1. P63mc ZnO(10-10) on I-42d SiO2(110): r2SCAN+rVV10 shortest nearest-neighbour distance across the interface 1.64 Å
2. TmMg(110) [Pm-3m] on HfSiO4(101) [I4_1/amd]: r2SCAN+rVV10 shortest nearest-neighbour distance across the interface 2.19 Å, interfacial dipole energy 1.76 eV